First-principles data

binary-encounter-Bethe (BEB) theory on G0W0 levels//ωB97X-D3(BJ) predicts that gaseous IrF4 (name: iridium tetrafluoride) (remark: not checked against measurements) has a total cross section for ionization by electron impact at 200 eV of 8.72 Å², a total cross section for ionization by electron impact at 500 eV of 5.76 Å² and a total cross section for ionization by electron impact at 1000 eV of 3.67 Å².
binary-encounter-Bethe (BEB) theory on G0W0 levels//ωB97X-D3(BJ) gives gaseous CoF3 (name: cobalt trifluoride) (remark: not checked against measurements) a total cross section for ionization by electron impact at 200 eV of 6.35 Å², a total cross section for ionization by electron impact at 500 eV of 4.42 Å² and a total cross section for ionization by electron impact at 1000 eV of 2.89 Å².
binary-encounter-Bethe (BEB) theory on Hartree-Fock orbitals with an ωB97M-V threshold gives gaseous CrI (name: chromium monoiodide) (remark: not checked against measurements; its ionization threshold is unsure) a total cross section for ionization by electron impact at 200 eV of 7.21 Å², a total cross section for ionization by electron impact at 500 eV of 4.20 Å² and a total cross section for ionization by electron impact at 1000 eV of 2.55 Å².